r²SCAN+D4 predicts that HgSbP (P3m1) has a magnetic moment of 0.00 μ_B/atom.

r2SCAN gives the (100) surface plane of fcc indium a work function Φ of 3.98 eV. As measured, In (phase not stated) has a work function of 4.12 eV (polycrystal or average over low-index faces).

a search for surface states (r²SCAN) gives CaFe2O4-type BaLa₂O₄ a calculated extent of unoccupied surface states into the band gap of 0.22 eV, a calculated energy by which filled surface states extend into the bandgap of 0.17 eV and a calculated energy range of the band gap covered by surface states of 0.38 eV.

r²SCAN+rVV10 gives Y5GeS4 (I4/m) an elongation of the Wulff shape of 1, a flatness of the Wulff construction of 1.013, an area-weighted mean surface energy from the Wulff construction of 0.90 J/m², a formation energy E_f of 5 nm NPs of -1.938 eV atom⁻¹ and an ECS sphericity of 0.82.

r²SCAN+rVV10 predicts that triclinic C₆H₁₈B₁₀O₂ (#2) has a formation energy per atom of -0.27 eV atom⁻¹.

r²SCAN+rVV10 gives the (101) surface of PbFeO(BO3) (Pnma) an electron affinity at the semilocal level of 4.21 eV and a semilocal ionization energy of 5.75 eV.

r2SCAN predicts that orthorhombic La₃Rh₄Si₄ (#71) has a mean atomic volume of 19.6 Å³/atom.

r²SCAN+U+rVV10 predicts that the (110) surface plane of inverse spinel nickel ferrite (#74) has a VBM depth below vacuum of 5.61 eV.